Simulation summary

Calculations on Ni4GeSi3 (Pm) ([100], [001] shear strain component = +1.5%) with GFN1-xTB (tight binding) (remark: doubtful: it relaxed to a cell whose proportions differ from the given one's by over 8%) yield an energy relative to the unstrained cell of 0.392 meV/atom and a shear stress of 0.564 GPa. Calculations on SnGe9Si6 (P3m1) (-0.5% axial strain in the [0001] direction) with PET-MAD-S 1.6 (machine-learned potential) yield an energy relative to the unstrained cell of 0.164 meV/atom and a uniaxial stress, positive in tension of -0.572 GPa. Calculations on rhombohedral indium monoselenide (-0.8% axial strain in the [11-20] direction) with HSE06+D3(BJ)-ATM (remark: doubtful: it includes the strain energy of another functional's geometry) yield an energy relative to the unstrained cell of -0.573 meV/atom. Calculations on SnSiO4 (Cmmm) (+1% biaxial strain in the (010) plane) with MACE-MPA-0 (machine-learned potential) yield an energy relative to the unstrained cell of 4.284 meV/atom and a mean in-plane stress, positive in tension of 6.545 GPa. Calculations on Fe3Co3Ni4 (P4mm) (-1% axial strain in the [001] direction) with SevenNet-0 (machine-learned potential) yield an energy relative to the unstrained cell of 0.388 meV/atom and a uniaxial stress, positive in tension of -1.068 GPa. Calculations on NbW6 (Fmmm) (-2% axial strain in the [100] direction) with DFT-PBEsol yield an energy relative to the unstrained cell of 8.793 meV/atom and a uniaxial stress, positive in tension of -8.826 GPa. Calculations on Ge3Si (P-4m2) (-2% equibiaxial strain in (100)) with rVV10 yield an energy relative to the unstrained cell of 9.336 meV/atom and a mean in-plane stress, positive in tension of -3.297 GPa. Calculations on In3GaAs4 (R3m) (+1.2% uniaxial strain along [0001]) with DFT-PBE yield an energy relative to the unstrained cell of 1.100 meV/atom and a uniaxial stress, positive in tension of 1.065 GPa.